DFT (r2SCAN) predicts that La₂Fe₂SiGe₃ (space group P-1) has a density of 6.952 g/cc, an average nearest-neighbour interatomic distance of 2.503 angstrom, an a of 6.158 angstrom, a unit cell dimension b of 6.159 angstrom and a c lattice constant of 8.354 angstrom.